Calculated properties

*Ru(CO)5 → *Ru(CO)4 + *CO on Ru(0001) (CO precoverage 7.5 nm⁻²) (supercell area of 1.59 nm²) was studied in rev-vdW-DF2 (remark: the saddle has no imaginary mode on a rigid slab), where its Ru-O distance in the transition state (breaking bond) equals 3.20 Å, its net Bader charge on the adsorbate in the transition state equals -0.65 e and its zero-point correction to the forward barrier equals 0.00 eV.